{"formula": "RhRu2Ti3", "sg": "P4/mmm", "case": "Mössbauer hyperfine parameters of 99Ru", "xc": "r2SCAN meta-GGA", "isomer shift against Ru metal (Ru) [mm/s]": 0.02, "quadrupole coupling (Ru) [mm/s]": 0.02, "field gradient Vzz (Ru) [×10²¹ V/m²]": 0.22, "field gradient's asymmetry (Ru)": 0.00}
{"formula": "cobalt sulfoantimonide", "sg": "Pbca", "xc": "r2SCAN meta-GGA", "electron density of states mass [m_e]": 1.2, "effective density of conduction states at 300 K [per cm³]": 3.3e+19, "distance to the next conduction band [eV]": 0.04, "hole mass [m_e]": 0.61, "hole density of states mass [m_e]": 1.7, "effective density of valence states at 300 K [per cm³]": 5.7e+19}
{"formula": "Cl8Li2PaPb", "sg": "P-1", "xc": "r2SCAN+rVV10", "net moment [μB per atom]": 0.1}
{"formula": "Nb4TaW3", "sg": "Pmna", "xc": "r2SCAN meta-GGA", "interband ε2 (0.5 eV)": 44, "interband ε2 (0.75 eV)": 22, "interband ε2 (1 eV)": 17, "interband ε2 (1.25 eV)": 17, "interband ε2 (1.5 eV)": 20, "interband ε2 (2 eV)": 21}
{"formula": "Ba2Cu3PdSn4", "sg": "P-4m2", "xc": "r2SCAN meta-GGA", "width of hyperbolic range [eV]": 0.00, "mean interband ε2 from 800 to 2500 nm": 31}
{"formula": "AgF6H3", "sg": "P-1", "xc": "r2SCAN+rVV10 shifted to the HSE06 gap", "refractive index at 589 nm (at 11° from c)": 1.63, "refractive index at 589 nm (at 39° from a)": 1.94, "refractive index at 589 nm (at 29° from b)": 2.28}
{"formula": "BaS3Te", "sg": "Pnma", "xc": "r2SCAN+rVV10", "shear modulus [GPa]": 17.2, "Young's modulus [GPa]": 43.5, "Poisson ratio": 0.27, "density [g/cm³]": 4.25, "hydrostatic bulk modulus [GPa]": 30.8, "universal anisotropy index": 0.65}
{"formula": "ScGa", "sg": "Cmcm", "xc": "r2SCAN meta-GGA", "field gradient Vzz (Sc) [×10²¹ V/m²]": 0.82, "field gradient's asymmetry (Sc)": 0.42, "quadrupole coupling size (Sc) [MHz]": 4.34, "highest NQR line (Sc) [MHz]": 0.912, "field gradient Vzz (Ga) [×10²¹ V/m²]": 2.62, "field gradient's asymmetry (Ga)": 0.83}